Simulation summary

a single Mn adatom on Cu(100) under 1.5% of biaxial compression by r²SCAN+rVV10 (remark: not checked against measurements) → hopping diffusion barrier in the easiest direction 0.400 eV